DFT results

rhombohedral LiFeTi2O6 (#146)
functional: r²SCAN
remark: not the ground state; doubtful
effective mass of electrons: 3.44 mₑ

triclinic AgIn6Au5Sn3 (#1)
functional: GGA-PBEsol
lattice parameter a: 4.589 angstrom
cell length b: 8.006 angstrom
c: 10.38 angstrom

tetragonal titanium trialuminide (#139), niobium at the aluminum position (site 3 of 5), 4.17% Nb doping
functional: GGA-PBEsol
D(E) averaged from about 0.4 eV below to about 0.4 eV above E_F: 0.441 states/eV per atom

GdVO4 (I41/amd), Cl substituting for O, 1 in 24
functional: B3LYP
calculated energy gap between occupied and unoccupied states: 2.797 eV
cell spin magnetic moment: 43 μB
largest local spin magnetic moment μ_spin: 6.944 μB

L12 Pd3Ag
functional: r²SCAN+SOC
calculated bandgap: 0.00 eV

rock-salt cobaltous oxide
functional: PET-OMat-S (machine-learned potential)
longitudinal wave velocity of the polycrystalline aggregate: 6.348 km s⁻¹
polycrystalline shear wave velocity: 3.305 km s⁻¹
Debye temperature Θ_D from the average sound velocity: 513.4 K
expt.: longitudinal speed of sound 6.595 km/s (rock salt, single crystal, 303 K, Hill average from single-crystal constants, ultrasonic pulse), transverse speed of sound 3.32 km/s (293 K), Debye temperature 514 K (NaCl structure, from elastic constants, from measured elastic constants)

MgIn2Se4 (P-42m)
functional: GGA-PBEsol
calculated widest band gap in the vicinity of the Fermi level: 1.069 eV
calculated energy gap between occupied and unoccupied states: 1.069 eV

cubic YMnCo4 (#216), rhenium at the manganese position, on 1 of 4 sublattice sites
functional: MACE-MPA-0 (machine-learned potential)
substitution energy: 0.99 eV

Ti3Co (Cmcm)
functional: SCAN+rVV10
D(E) averaged from about 0.4 eV below to about 0.4 eV above E_F: 1.218 states/eV per atom

hexagonal CrPd3Cu3(0001) surface (#176), slab thickness = 11.0 Å
functional: HSE
remark: not the ground state; doubtful: the cells may be in different spin or electronic states, so their differences needn't come from the stated change
D(E) averaged from about 0.2 eV below to about 0.2 eV above E_F: 0.255 states/eV per atom
spin polarization around the Fermi energy: 34.53 %
largest local spin magnetic moment μ_spin: 3.741 μB

NbW2MoCo8 (P3m1)
functional: r²SCAN
remark: doubtful: a missing or small moment may come from starting with too little spin, or none
D(E) averaged from about 0.4 eV below to about 0.4 eV above E_F: 1.406 states/eV per atom

tetragonal MgMn2Rh3 (#123), neutral rhodium vacancy (14-fold site), 24-atom supercell, referenced to the pure elements
functional: r²SCAN
formation energy: 1.85 eV